DFT (r2SCAN) gives Ta5Mo2Re (space group P4mm) a mass density of 15.82 g/cc, an E_coh of 7.59 eV/atom and a Fermi-level density of states of 0.68 per eV per atom.
DFT (r2SCAN) predicts that TlLaO2 (space group R-3m) has an electronic contribution to the dielectric constant of 5.91, a lowest optical phonon frequency of -38 1/cm and a maximum vibrational wavenumber of 430 1/cm.